Computed values

Formula; Space group; Case; Functional; Remark; Result
Cu2HfTe3; C2/m; -; r2SCAN with HSE06 band edges; -; "p-type pinning level above the valence band edge -0.72 eV; E_C − E_F at the n-type dopability limit 0.22 eV"
CaO2; C2/c; hydrogen interstitial, μ_i fixed by the host's decomposition phases; r2SCAN with HSE06 band edges; further charges may be stable; ΔH_f (E_F = E_VBM + E_g/2) 0.09 eV
C15 HfZn2; Fd-3m; (100) surface, ending in half a plane of Hf over 2 Zn; r²SCAN; -; surface energy σ 1.9 J m⁻²
InGa2N3; Cmc21; gallium self-interstitial; r2SCAN with HSE06 band edges; -; "E(1+/0) - E_VBM 2.15 eV; E_CBM - E(1+/0) 0.02 eV"
Sr2PtCuP2; P-6m2; (10-12) surface, ending in CuP over 2 Sr; r²SCAN; -; electron work function 3.1 eV
Ca0.75Sr0.25Ta2O6; Pnma; substitutionally disordered alloy; HSE; -; "calculated E_g^SOC 5.05 eV; calculated band-gap bowing -0.02 eV"
La4N2Se2S (20-1) surface; C2/m; terminated by a half layer of S over La; r²SCAN; -; surface energy σ 0.6 J m⁻²
InCr3VTe8 (10-11) surface; R3m; terminated by In over 4 Te; r2SCAN+rVV10; -; electron work function 5.4 eV